## α-aluminum oxide (#167), (Cl<sub>O</sub>–Ga<sub>Al</sub>) defect complex, charge 0, spin 1/2, about C1 symmetry, nucleus: Cl with 3 Al at 2.13 to 2.23 Å and 1 Ga at 2.43 Å, part of the defect, 2.43 Å from the atom with the most spin
DD-PBE0 on HSE06 geometries results
remark: this charge is never the stable one; the isotropic part lacks core polarization
isotropic ³⁵Cl hyperfine coupling a: 35.8 MHz
axial ³⁵Cl hyperfine coupling b (A∥ = a + 2b): 4.86 MHz

## monoclinic zirconium dioxide, (Cl<sub>O</sub>–F<sub>O</sub>) defect complex, charge -1, spin 1/2, on the O site with 3 Zr at a mean 2.09 Å and the O site with 3 Zr at a mean 2.09 Å, about C1 symmetry, nucleus: Cl with 4 Zr at 2.41 to 3.04 Å, 1 F at 2.64 Å and 3 O at 2.64 to 2.76 Å, part of the defect, 2.49 Å from the atom with the most spin
PBEsol on HSE06 geometries results
remark: this charge is never the stable one; the isotropic part lacks core polarization; in a test radical the isotropic part was over 25% off the all-electron value
isotropic ³⁵Cl hyperfine coupling a: -1.19 MHz
axial ³⁵Cl hyperfine coupling b (A∥ = a + 2b): 0.44 MHz